Computed values

Calculations on the intermediate in the aqueous oxidation of the Si-H bond of Si(OSiH3)(SiH3)2-H (a cluster model of silicon's native oxide) by H2O2 with NH3 (3 further explicit waters, etchant at 1 mol/L, its parts already together, multistep oxidation; at this point: adduct) with ωB97M-V/SMD//B3LYP-D4 yield a Si-H Wiberg bond order (bond to the leaving group) of 0.88, an intrinsic atomic orbital charge on the central Si of 0.72 e and an intrinsic atomic orbital charge on the leaving H of -0.18 e.
Calculations on the transition state in the aqueous cleavage of the Si-H bond of Si(OH)-H on an edge of a ten-atom cage cut from silicon and capped with H, as on a (100) face (a cluster model of silicon) by HF2⁻ with NH4⁺ (3 further explicit waters, etchant at 1 mol/L, its parts already together, direct path with no adduct; at this point: Si-F forms, Si-H breaks and 2 H transfers) with ωB97M-V/SMD//B3LYP-D4 yield a Si-H Wiberg bond order (bond to the leaving group) of 0.36, an intrinsic atomic orbital charge on the central Si of 1.01 e, an intrinsic atomic orbital charge on the leaving H of -0.32 e and a Si-F Wiberg bond order (forming bond) of 0.53.